Simulation summary

surface step Al(CH3)2* + ScCl3* → Al(CH3)2Cl* + ScCl2* on the Al/Sc-terminated (111) face of Al3Sc; harmonic transition-state theory on optB88-vdW//rev-vdW-DF2 (remark: the same calculation in rev-vdW-DF2 missed its lab check on barriers; the saddle is only one stage's, and another may be higher; DFT didn't follow the whole path); log10 k_fwd (s⁻¹ per site, unit coverages) at 200 °C 1.2; log10 k_fwd (s⁻¹ per site, unit coverages) at 300 °C 3.1; log10 k_fwd (s⁻¹ per site, unit coverages) at 400 °C 4.5; lg(k_rev/s⁻¹) at 300 °C, site-normalised, unit coverages 9.9
CH2CN* → CHCN* + H* on the Si-terminated CoSi2(111) surface; harmonic transition-state theory on r²SCAN+rVV10//rev-vdW-DF2 (remark: the same calculation in rev-vdW-DF2 missed its lab check on barriers); log10 of the forward rate constant in s⁻¹ at 200 °C 3.0; log10 of the forward rate constant in s⁻¹ at 300 °C 5.0; log10 of the forward rate constant in s⁻¹ at 400 °C 6.4; lg(k_rev/s⁻¹) at 300 °C, site-normalised, unit coverages 4.5
RhF2(ads) → RhF(ads) + F(ads) on the Rh(111) surface; harmonic transition-state theory on rev-vdW-DF2 (remark: this method missed its lab check on barriers; no saddle, as the path falls straight to the products); log10 of the forward rate constant in s⁻¹ at 200 °C 9.6; log10 of the forward rate constant in s⁻¹ at 300 °C 10.4; log10 of the forward rate constant in s⁻¹ at 400 °C 10.9; lg(k_rev/s⁻¹) at 300 °C, site-normalised, unit coverages 11.1
reaction Ir(acac)(CO)2* → Ir(CO)2* + acac* on Ir(111) precovered with 7.4 Si per nm², 1.61 nm² cell, acac: acetylacetonate; harmonic transition-state theory on rev-vdW-DF2 (remark: this method missed its lab check on clean surfaces' barriers; may be too fast, as any rise to the separated fragments isn't counted); log10 of the forward rate constant in s⁻¹ at 200 °C 8.9; log10 of the forward rate constant in s⁻¹ at 300 °C 10.0; log10 of the forward rate constant in s⁻¹ at 400 °C 10.7; log10 of the reactive sticking probability at 300 °C 0.0
MoBr4(ads) → MoBr3(ads) + Br(ads) on the Mo(321) surface; harmonic transition-state theory on optB88-vdW//rev-vdW-DF2 (remark: the same calculation in rev-vdW-DF2 missed its lab check on barriers; it probably has a faster way to split; further bonds break past the saddle); log10 of the forward rate constant in s⁻¹ at 200 °C 11.9; log10 of the forward rate constant in s⁻¹ at 300 °C 12.0; log10 of the forward rate constant in s⁻¹ at 400 °C 12.1; lg(k_rev/s⁻¹) at 300 °C, site-normalised, unit coverages 9.0; log10 of the reactive sticking probability at 300 °C 0.0
bond scission in CHCCHCHC* to give CHCCH* and CHC* on the N-terminated ε-TaN(10-11) slab; harmonic transition-state theory on rev-vdW-DF2 (remark: this method missed its lab check on barriers; the barrier may be far too high, as the path may not begin at the reactant's lowest pose); log10 of the forward rate constant in s⁻¹ at 200 °C -0.7; log10 of the forward rate constant in s⁻¹ at 300 °C 1.7; log10 of the forward rate constant in s⁻¹ at 400 °C 3.4; lg(k_rev/s⁻¹) at 300 °C, site-normalised, unit coverages -1.5
reaction Al(iPr-amd)I* → Al(iPr-amd)* + I* on Al-terminated θ-CuAl2(001), iPr-amd: N,N'-diisopropylacetamidinate; harmonic transition-state theory on rev-vdW-DF2 (remark: this method missed its lab check on barriers); log10 of the forward rate constant in s⁻¹ at 200 °C 9.1; log10 of the forward rate constant in s⁻¹ at 300 °C 9.7; log10 of the forward rate constant in s⁻¹ at 400 °C 10.2; lg(k_rev/s⁻¹) at 300 °C, site-normalised, unit coverages 11.0
C2H4(ads) → CH2CH(ads) + H(ads) on the Ru(10-15) surface; harmonic transition-state theory on r²SCAN+rVV10//rev-vdW-DF2 (remark: the same calculation in rev-vdW-DF2 missed its lab check on barriers); log10 of the forward rate constant in s⁻¹ at 200 °C 8.6; log10 of the forward rate constant in s⁻¹ at 300 °C 9.4; log10 of the forward rate constant in s⁻¹ at 400 °C 10.0; lg(k_rev/s⁻¹) at 300 °C, site-normalised, unit coverages 6.4; log10 of the reactive sticking probability at 300 °C 0.0